Simulation summary

Within DFT-PBEsol, Mo6Nb5Ti [Immm] is found to have a Debye temperature (elastic) of 362.4 K.
CSi3Sn [Imm2] was studied in PET-MAD-S 1.6 (machine-learned potential), where its Debye temperature (elastic) equals 503.4 K.
Within PET-OMat-S (machine-learned potential), Ba6Ni2S3O5 [C2] is found to have a Debye temperature (elastic) of 223.3 K.
ordered Cs0.5K0.5LiCdO2 [Cm] was studied in DFT-HSE06, where its Debye temperature (elastic) equals 251.7 K.
Within DFT-PBEsol, Sc3Hf2NbN6 [C2/m] is found to have a Debye temperature (elastic) of 680.0 K.
In experiments on Si2Zr (Cmcm), the Debye temperature is 678 K. Si2Zr [P2_1/m] was studied in DFT-r2SCAN, where its Debye temperature (elastic) equals 579.5 K.
CuPt5 [C2/m] was studied in DFT-PBEsol, where its Debye temperature (elastic) equals 279.6 K.
AuCdZr2 [P2_1/m] was studied in PET-OMat-S (machine-learned potential), where its Debye temperature (elastic) equals 239.7 K.
Within PET-OMat-S (machine-learned potential), Hf2PtSi3 [Fmmm] is found to have a Debye temperature (elastic) of 255.5 K.
Within DFT-PBEsol, C3MoSiTa [Cm] is found to have a Debye temperature (elastic) of 440.9 K.
Within DFT-PBEsol, Mg3MoN3 [Cmcm] is found to have a Debye temperature (elastic) of 631.7 K.
Within DFT-r2SCAN, Br5Cs2IK4 [Cmmm] is found to have a Debye temperature (elastic) of 136.6 K.
Within DFT-r2SCAN, Ba4Cu3 [C2/m] is found to have a Debye temperature (elastic) of 134.6 K.
Al8Ir2W [Immm] was studied in DFT-PBEsol, where its Debye temperature (elastic) equals 467.0 K.
Within DFT-r2SCAN, BeHg2S3 [Cmc2_1] is found to have a Debye temperature (elastic) of 238.4 K.
Within DFT-r2SCAN, B4W [Immm] is found to have a Debye temperature (elastic) of 872.6 K.
Within DFT-r2SCAN, IO2PbSb [P2_1/m] is found to have a Debye temperature (elastic) of 156.1 K.
Within DFT-r2SCAN, CGeSi9Sn3 [Cm] is found to have a Debye temperature (elastic) of 439.6 K.
Within DFT-PBEsol, ordered ZnSe0.2Te0.8 [I-4m2] is found to have a Debye temperature (elastic) of 232.1 K.
Within DFT-PBEsol, Pd5Te [Cmmm] is found to have a Debye temperature (elastic) of 250.1 K.
Within PET-MAD-S 1.6 (machine-learned potential), Pd3AgHg3 [C2/m] is found to have a Debye temperature (elastic) of 170.7 K.
AgAlSeSiTe3 [P1] was studied in DFT-r2SCAN, where its Debye temperature (elastic) equals 204.5 K.
Sc5Fe [P-1] was studied in DFT-PBEsol, where its Debye temperature (elastic) equals 364.0 K.
ordered CaPtSi0.5Ge2.5 [Amm2] was studied in MACE-MPA-0 (machine-learned potential), where its Debye temperature (elastic) equals 221.0 K.
Within DFT-PBEsol, V3GaC [Cmcm] is found to have a Debye temperature (elastic) of 557.4 K.
Within DFT-HSE06, Pd2CoCuIn8 [I4/mmm] (remark: doubtful) is found to have a Debye temperature (elastic) of 234.4 K.
ordered Zr0.25Ti0.75SiO4 [C2] was studied in rigid-ion Morse (force field) (remark: doubtful: it relaxed to a cell whose proportions differ from the given one's by over 8%), where its Debye temperature (elastic) equals 649.7 K.
Within DFT-PBEsol, PtSi2Zr2 [Immm] is found to have a Debye temperature (elastic) of 449.8 K.
ordered Sc0.5Al0.5N [P-4m2] was studied in PET-OMat-S (machine-learned potential), where its Debye temperature (elastic) equals 624.4 K.
Ca6OSSi2 [C2/m] was studied in DFT-r2SCAN, where its Debye temperature (elastic) equals 372.0 K.
ordered Ba0.5Sr0.5NiPb3 [Amm2] was studied in PET-OMat-S (machine-learned potential), where its Debye temperature (elastic) equals 141.0 K.
Within DFT-PBEsol, SrPd2Al [R-3m] is found to have a Debye temperature (elastic) of 249.2 K.